## CaYCu2 (Amm2, no. 38)
r2SCAN results
reflectance (450 nm): 49 %
reflectance (550 nm): 61 %
reflectance (633 nm): 71 %
reflectance (650 nm): 72 %